Calculated properties

Calculations on zinc blende AlN with B on 4.17% of the cation sites and Lu on 4.17% of the cation sites (stress-free, one quasi-random Al44B2Lu2N48 cell) with PBEsol (remark: the same calculation in HSE06 missed its lab check) yield a calculated electronic band gap (counting any defect levels) of 2.91 eV.
With HSE06-D3(BJ)//r2SCAN+rVV10, we obtain for the etch step (*Si)SiF3 → *SiF + SiF2(g) (SiF2 leaving; once the site has reacted with 2 F2; Ge in place of one of the site's Si neighbours) on silicon (100)-(2×1) with a single fluorine on each dimer atom (surface unit cell of 1.18 nm²) (remark: r2SCAN+rVV10 missed its lab check on barriers) an energy barrier of the back reaction from the adsorbed products of 0.13 eV.
With r2SCAN+rVV10, we obtain for the band of the Ru-C stretch of CH2 bonded to C and Ru (mixed with the skeletal bend at C bonded to three C and Ru; the lower in wavenumber of 2 such; one mode per cell) at the reacting site after the step Ru(dmbd)(CO)3 → Ru(dmbd)(CO)2* + CO* (dmbd = 2,3-dimethylbutadiene) on adsorbate-free Al(111) (1.1 nm² supercell) (remark: such values missed their lab check in r2SCAN+rVV10; the product may have lower forms) a harmonic wavenumber of 318 cm-1 and a harmonic wavenumber with deuterium substituted for hydrogen of 301 cm-1.
Calculations on Ni at the Σ9 (114)[1-10] symmetric tilt grain boundary in fcc Rh (substitutional (Rh replaced), solute loading 0.82 atoms per nm²) with r2SCAN + Landauer transport (remark: this method missed its lab check on pure metals' clean boundaries; what a magnetic solute adds depends strongly on the functional; the functionals differ on the solute's moment; may not be converged) yield a ΔRA relative to the clean boundary of 0.004 fΩ m², an areal resistance of 0.414 fΩ m², a mean electron reflectivity of 49.6 % and an area-normalized Landauer conductance of 1.198 ×10¹⁵ S/m².
Calculations on the aqueous reaction CH3C(O)OOH + H16GeOSi9 (SMILES O[Si]12[SiH2][SiH]3[SiH2][SiH]([SiH2][SiH]([SiH2]3)[GeH2]1)[SiH2]2) → CH3COOH + H16GeO2Si9 (SMILES O[Si]12[O][GeH2][SiH]3[SiH2][SiH]([SiH2][SiH]([SiH2]3)[SiH2]1)[SiH2]2) (1 M undissociated species in pure water, implicit solvent only) with r2SCAN-D4/SMD//B3LYP-D4 (remark: checked against only a few measurements) yield a change in Gibbs energy on reaction at 25 °C of -410.3 kJ mol⁻¹.
Calculations on the gas-phase dissociation Cr(CO)4(OH2) → Cr(CO)4 + H2O with B2GP-PLYP-D3(BJ)//ωB97X-D3(BJ) (remark: not checked against measurements) yield a D_0 of 1.22 eV.
Calculations on near-interface N_O plus H in an a-Al₂O₃/a-In₃GaZn₂O₈ stack (at a depth of 6.9 Å in amorphous In₃GaZn₂O₈ from interface 1) with r2SCAN (remark: one site in one model; a metastable level in HSE06; the glass itself may hold the carrier; includes a wider rearrangement of the stack; its depth differs with its charge; the same calculation in HSE06 missed its lab check) yield a +3/+2 CTL referenced to the VBM of amorphous In₃GaZn₂O₈ of 0.64 eV.
Calculations on thermal ALD of Ti5Si3 on Si/Ti-terminated Ti5Si3(0001) from Ti(N(CH3)2)2Cl2, then SiCl4, then H2 (doses: 10 Pa for 2 s then 100 Pa for 10 s then 100 Pa for 10 s, with 5 s purges) with a mean-field microkinetic model on RPBE//rev-vdW-DF2 (worse than guessing on published processes) (remark: this model missed its lab check; growth from the precursor alone may be false; the model has no sink for the precursor's carbon, so any that stays limits growth; some by-products' volatility is assumed; etching; that may be false, as this functional puts deposition too far uphill; the amount may depend on the film's assumed reach; the precursor alone deposits more if its residues can form a compound) yield a net Si loading per cycle at T = 400 °C of -5.6 atoms/nm² and a net Ti loading per cycle at T = 400 °C of -9.4 atoms/nm².
Calculations on an O atom (neighbours Zn at 1.91 Å (which has 4 O), Zn at 1.92 Å (4 O), Zn at 1.99 Å (4 O), Zn at 2.05 Å (4 O); 3.51 Å from the defect) at an O vacancy holding one H (charge +1; as H on metal; the missing O was bonded to 1 Ga and 3 Zn; nearest metals Ga at 1.8 Å, Zn at 2.0 Å, Zn at 2.3 Å, Zn at 3.1 Å and Ga at 3.4 Å) in amorphous gallium zinc oxide with an atomic Ga:Zn ratio of 1:2 with LAK on r2SCAN geometries (remark: such values missed their lab check; a learned potential made the glass; includes a lasting rearrangement of the glass) yield a ¹⁷O NMR quadrupolar coupling parameter C_Q of 1.86 MHz and an electric field gradient asymmetry parameter of 0.70.
Calculations on Hf(NEtMe)4 adsorbed on Ge(100)-(2×1), with one Cl on each dimer atom (coverage 0.39 per nm², intact) with r2SCAN+rVV10 (remark: the gap nearly closes, so it's sensitive to the cell and method; at best metastable, as a reacted form is lower in r2SCAN+rVV10) yield a shortest nonbonded Hf···Cl distance between adsorbate Hf and surface Cl of 3.75 angstrom and a largest Δd(Hf-N) on adsorption of 0.019 angstrom.
With r2SCAN on HSE06 geometries, we obtain for scandium substituting for lanthanum (Sc_La) in hexagonal lanthanum(III) oxide (P-3m1) (charge -1, spin 1/2, about Cs symmetry, nucleus: La with 7 O at 2.36 to 2.87 Å, 3.8 Å from the atom with the most spin, mean of 2 alike) (remark: the cell is far too small for this state) a N↑ − N↓ in the atom's Voronoi cell of 0.062 electrons.
With HISS, we obtain for the carbon-hydrogen pair (C_O–Hᵢ) in β-gallia (C2/m) (O site with 3 Ga ligands, mean bond length 1.91 Å, net spin moment 0 μB when the charge is +3 and 1 μB when it is +2, metastable geometry at charge +3) (remark: it has rearranged away from the named sites; one charge is never the lowest (negative U); from an extrapolated curve; such barriers missed their lab check, and real ones can be far lower) a classical electron trapping barrier from configuration-coordinate potential energy curves, defect charge +3 before capture of 0.34 eV.